DFT results

HSE run on wurtzite AlN (P63mc, No. 186), Ta_Al, charge -1, spin 3/2, about Cs symmetry, nucleus: Al with 4 N at 1.85 to 1.91 Å, 3.34 Å from the atom with the most spin (remark: sensitive to the k-mesh; the isotropic part lacks core polarization) finished: smallest-magnitude principal component of A(²⁷Al) = 10.3 MHz, intermediate-magnitude principal component of A(²⁷Al) = 10.5 MHz, largest-magnitude principal component of A(²⁷Al) = 12.4 MHz
HSE run on corundum (Al2O3), (Y_Al–Vac_Al) defect complex, charge 0, spin 1/2, about C1 symmetry, nucleus: Al with 6 O at 1.83 to 1.98 Å, 1.98 Å from the atom with the most spin (remark: a lower, rearranged state exists; the isotropic part lacks core polarization) finished: smallest-magnitude principal component of A(²⁷Al) = -10.3 MHz, intermediate-magnitude principal component of A(²⁷Al) = -13.2 MHz, largest-magnitude principal component of A(²⁷Al) = -13.3 MHz